First-principles data

Compound	Space group	Theory	Mean distance d<sub>avg</sub> of the 5 nearest atoms from the I site [Å]
Na<sub>2</sub>H<sub>2</sub>SbI	No. 6	PBE	3.273